First-principles data

| formula | space group | theory | result |
|---|---|---|---|
| CuF₅Rb₃ | P4/mbm | DFT-r2SCAN | shortest Cu–F bond length 1.86 Å; shortest Rb–F bond length 2.71 Å |
| Ac2CoFeO6 | P4/mmm | r2SCAN+U | avg. Bader charge (Co) 1.53 e; avg. Bader charge (Fe) 1.90 e; avg. Bader charge (Ac) 2.28 e; avg. Bader charge (O) -1.33 e |
| CoIr₂MnTa₂Zn₂ | P-4m2 | DFT-r2SCAN | volume-normalized absorption cross section of a small nanosphere in water (400–700 nm) 8.6 μm²/μm³; volume-normalized absorption cross section of a small nanosphere in water (700–1350 nm) 4.6 μm²/μm³ |
| MgRh₅Sc₂Si₂ | P4/mbm | DFT-r2SCAN | Sc 3d projected DOS at the Fermi level (states/eV per Sc atom) 0.33; Rh 4d projected DOS at the Fermi level (states/eV per Rh atom) 0.20; Si 3p projected DOS at the Fermi level (states/eV per Si atom) 0.13 |
| Ni₁₀ScZr | Pmmm | DFT-r2SCAN | ρ × λ (worst axis) 13.9 ×10⁻¹⁶ Ω m²; transport spin polarisation 13 % |
| Mn4CuAlC2 | P-6m2 | DFT-r2SCAN | n(C 2p) per atom summed over filled states 3.4; barycentre of the filled part of the C 2p band referenced to the Fermi energy -5.24 eV |
| CdHg₂S₃ | Cc | r2SCAN+rVV10 | band gap pressure coefficient 25.9 meV/GPa; calculated ∂E_g/∂(ln V) -1.61 eV; calculated volume deformation potential of the minimum direct band gap -1.61 eV; bulk modulus −V(∂P/∂V) 62.4 GPa |
| As₂LaNi | Cmcm | DFT-r2SCAN | avg. Bader charge (La) 1.60 e; avg. Bader charge (Ni) -0.10 e; avg. Bader charge (As) -0.75 e |
| GaPt₄Si₃ | Pm | DFT-r2SCAN | Pt 5d projected DOS at the Fermi level (states/eV per Pt atom) 0.18; Ga 4s projected DOS at the Fermi level (states/eV per Ga atom) 0.049; Ga 4p projected DOS at the Fermi level (states/eV per Ga atom) 0.13; Si 3p projected DOS at the Fermi level (states/eV per Si atom) 0.15 |
| O₁₂SnTaV₃ | R3c | DFT-r2SCAN | ΔE(VB1–VB2) 0.01 eV |
| Ru₅Si₄Zn | P4/mmm | DFT-r2SCAN | volume-normalized absorption cross section of a small nanosphere in water (400–700 nm) 13 μm²/μm³; volume-normalized absorption cross section of a small nanosphere in water (700–1350 nm) 9.6 μm²/μm³ |
| Ba₄NbO₁₂Rh₃ | R-3m | DFT-r2SCAN | V_zz(Nb) 2.22 ×10²¹ V/m²; quadrupole asymmetry parameter for niobium 0.00; modulus of the niobium nuclear quadrupole coupling e²Qq/h 17.2 MHz; frequency of the uppermost Nb NQR line 2.87 MHz |